W2Al (#69), (0 0 1) face, 19.6 Å thick layer
functional: BLYP
mean density of states in a window of roughly ±0.2 eV centred on E_F: 0.717 states/eV per atom

ZnHgTe2 (P-4m2)
functional: PBEsol
V/N: 31.2 Å³/atom

SnTi3 (#63)
functional: PET-MAD-S 1.6 (machine-learned potential)
heat of formation: -0.33 eV/atom

CuZnS4 (P21/c), (001) surface, 8.9 Å film
functional: PBEsol
remark: doubtful: it includes the strain energy of another functional's geometry
E_surf: 0.49 J/m^2